First-principles data

formula & space group & system & theory & remark & result \\
\hline
TiMoGa$_{6}$ & No. 63 & - & r2SCAN meta-GGA & - & enthalpy of formation -0.19 eV/atom \\
NaLiBe$_{3}$O$_{4}$ & No. 12 & - & HSE06 hybrid DFT & - & calculated direct gap E$_{g}$^dir 6.82 eV \\
CaSi2O5 & Pnma & - & r2SCAN+rVV10 & - & shear modulus μ 39 GPa; Young's modulus E 98 GPa \\
Mg$_{3}$VS$_{4}$ & No. 166 & - & r2SCAN+rVV10 & - & volume 17.0 Å³/atom \\
MoIrPd & No. 10 & - & r2SCAN meta-GGA & - & volume 14.8 Å³/atom \\
BaSr4O5 & C2/m & - & HSE06 hybrid DFT & - & calculated direct gap E$_{g}$^dir 4.43 eV \\
Ga$_{2}$SbO$_{5}$ & No. 63 & - & r2SCAN+rVV10 & - & shear modulus μ 51 GPa; Young's modulus E 138 GPa \\
ordered RuGe$_{0.25}$Si$_{0.75}$ & No. 146 & v$_{\mathrm{Si}}^{0}$ defect & r2SCAN meta-GGA & - & change in net magnetic moment per vacancy 0.96 μ_B \\
RhCu3H & P4/mmm & - & r2SCAN meta-GGA & - & incompressibility 180 GPa \\
MnSn$_{2}$ & No. 140 & - & r2SCAN+rVV10 & - & crystal density 7.84 g/cm³; atomization energy per atom 3.50 eV/atom; DOS at the Fermi level 0.357 per eV per atom \\
Hf$_{4}$Nb$_{8}$TlSi$_{12}$Sb$_{8}$Te$_{4}$ & No. 8 & - & r2SCAN+rVV10 & with spin-orbit coupling & energy relative to competing phases 31 meV/atom \\
BaAu$_{2}$O$_{2}$ & No. 141 & - & G0W0 with spin-orbit coupling & - & calculated bandgap energy 2.65 eV \\